Computed values

| formula | space group | theory | result |
|---|---|---|---|
| ThNiSiH | P3m1 | r2SCAN | average atomic basin volume of thorium from Bader analysis 20.8 Å^3; average atomic basin volume of nickel from Bader analysis 14.4 Å^3; average atomic basin volume of silicon from Bader analysis 19.9 Å^3; average atomic basin volume of hydrogen from Bader analysis 5.1 Å^3 |
| CaGa2Cl8 | C2/c | r2SCAN+rVV10 | average atomic basin volume of calcium from Bader analysis 13.6 Å^3; average atomic basin volume of gallium from Bader analysis 10.7 Å^3; average atomic basin volume of chlorine from Bader analysis 31.3 Å^3 |
| Ti2PTe2 | R-3m | r2SCAN+rVV10 | average atomic basin volume of titanium from Bader analysis 10.2 Å^3; average atomic basin volume of phosphorus from Bader analysis 22.4 Å^3; average atomic basin volume of tellurium from Bader analysis 33.9 Å^3 |
| ordered Mg0.5Hg0.5Se | P3m1 | r2SCAN+rVV10 | average atomic basin volume of magnesium from Bader analysis 7.0 Å^3; average atomic basin volume of mercury from Bader analysis 26.6 Å^3; average atomic basin volume of selenium from Bader analysis 38.3 Å^3 |